Calculated properties

* Fr2MgZnI6 (P-3m1): DD-r²SCANH computed smallest direct gap 4.326 eV
* In2GaAl2Sb5 (R3m), at 2 GPa: r2SCAN lowest ω$_{opt}$(Γ) (< 0 if imaginary) 27.59 cm-1
* tetragonal VPd$_{2}$Pt (P4/mmm): LDA volume per atom 13.9 Å³ per atom
* rhombohedral GaAsTe$_{2}$ (R$\bar{3}$m): MS0 ΔH$_{f}$ -0.05 eV atom⁻¹